{"formula": "LaPtGa2Al intermetallic", "sg": "Imm2, #44", "xc": "SevenNet-l3i5 (machine-learned potential)", "lowest Γ-point phonon frequency excluding acoustic modes (imaginary reported as negative) [cm⁻¹]": 46.52}
{"formula": "Ca2LaTaO6", "sg": "C2/m", "case": "+3.38% shear strain between [100] and [010]", "xc": "hybrid DFT (HSE06)", "calculated Eg^dir [eV]": 4.834}
{"formula": "Li2SrSiS4", "sg": "I-42m, #121", "xc": "PET-MAD-S 1.6 (machine-learned potential)", "VRH shear modulus G [GPa]": 26.76, "Young's modulus (Voigt–Reuss–Hill average) [GPa]": 67.43, "elastic modulus C11 [GPa]": 91.52, "elastic modulus C12 [GPa]": 26.69, "elastic modulus C13 [GPa]": 32.49, "elastic modulus C33 [GPa]": 60.58}
{"formula": "Y3AlN4", "sg": "R3m", "case": "on the lattice of In3AlN4", "xc": "DFT-PBEsol", "lowest Γ-point phonon frequency excluding acoustic modes (imaginary reported as negative) [cm⁻¹]": -37.56}
{"formula": "Mg2YAg intermetallic", "sg": "F-43m, #216", "xc": "optPBE-vdW", "formation energy [eV per atom]": -0.2}
{"formula": "LaAs2O4Br", "sg": "P4/mmm, #123", "xc": "hybrid DFT (HSE06)", "mass per unit volume [g/cm3]": 5.801, "nearest-neighbor distance averaged over all atoms [Å]": 2.256, "lattice parameter along the a axis [Å]": 3.707, "unit cell dimension c [Å]": 9.013, "avg. NN distance at the As site (4 neighbors) [Å]": 2.047}
{"formula": "KBC", "sg": "P6_3/mmc, #194", "xc": "M11", "calculated energy gap [eV]": 5.0}
{"formula": "SnSiO4", "sg": "Cmmm, #65", "case": "under an applied pressure of 15 GPa", "xc": "DD-r2SCANH", "calculated Eg^dir [eV]": 6.209}
{"formula": "Nb2CuCS2", "sg": "P3m1, #156", "case": "under an applied pressure of 5 GPa", "xc": "SevenNet-0 (machine-learned potential)", "lowest Γ-point phonon frequency excluding acoustic modes (imaginary reported as negative) [cm⁻¹]": 78.54}
{"formula": "magnesium tantalum niobium nitride (Mg4TaNbN6)", "sg": "Cm, #8", "case": "+2.4% equibiaxial strain in (100), other strain components zero", "xc": "DFT (r2SCAN)", "remark": "without LO-TO splitting", "maximum zone-center phonon frequency (no LO-TO splitting) [cm⁻¹]": 830}
{"formula": "cadmium arsenide (CdAs2)", "sg": "I4_122, #98", "xc": "DFT (r2SCAN)", "remark": "without LO-TO splitting", "maximum zone-center phonon frequency (no LO-TO splitting) [cm⁻¹]": 255}
{"formula": "ZnHg5S2Te4", "sg": "P3m1, #156", "xc": "MACE-MPA-0 (machine-learned potential)", "volume per atom [Å3/atom]": 32}
{"formula": "Mn2CoIn intermetallic", "sg": "F-43m, #216", "case": "-1.5% isotropic strain within the (111) plane", "xc": "optPBE-vdW", "remark": "not the ground state", "DOS within ~0.2 eV of EF [states/eV per atom]": 0.796, "average electron speed at the Fermi level [10⁵ m/s]": 2.820, "spin polarisation near the Fermi level [%]": -36.11, "maximum local spin moment [μ_B]": 3.382, "E_strain [meV atom⁻¹]": 4.539, "half-trace of the in-plane stress tensor (compression negative) [GPa]": -3.048}
{"formula": "FePd2Pt intermetallic", "sg": "P4/mmm, #123", "xc": "DFT-PBEsol", "DOS within ~0.4 eV of EF [states/eV per atom]": 1.049, "spin polarisation near the Fermi level [%]": -44.80, "maximum phonon frequency at Γ (simulation cell) [cm⁻¹]": 256.2, "maximum local spin moment [μ_B]": 3.285, "ΔE_mix vs. Pm-3m FePt3 and Pm-3m FePd3 [meV atom⁻¹]": -8.819}
{"formula": "GaSc3Se3Te3", "sg": "Pm, #6", "xc": "rVV10", "bulk modulus K [GPa]": 30}
{"formula": "IrCuAl4 intermetallic", "sg": "C2/m, #12", "xc": "DFT (LDA)", "DOS within ~0.2 eV of EF [states/eV per atom]": 0.298}